r²SCAN+D3(BJ) run on C12H16CdN2S8 [C2/m] finished: calculated minimum direct band gap = 1.590 eV
BLYP run on CsAgCdSe2 [I-4m2] finished: calculated minimum direct band gap = 0.760 eV
GFN1-xTB (tight binding) run on TiMoS4 [P-6m2] (remark: doubtful: it relaxed to a cell whose proportions differ from the given one's by over 8%) finished: calculated minimum direct band gap = 0.502 eV
hybrid DFT (HSE06) run on Al6BAs7 [R3m] finished: calculated minimum direct band gap = 1.136 eV
rVV10 run on Te4As3PSe2 [Cm] finished: calculated minimum direct band gap = 0.290 eV
HISS run on C12H4N2O2 [P-1] finished: calculated minimum direct band gap = 1.092 eV
SCAN+rVV10 run on B3AlSb3As [Pmm2] (remark: doubtful: the gap is so narrow that the bands may be crossed or inverted) finished: calculated minimum direct band gap = 0.073 eV
HSE12s run on InAl3AsPSb2 [I212121], on the lattice of InGa3AsPSb2 finished: calculated minimum direct band gap = 1.699 eV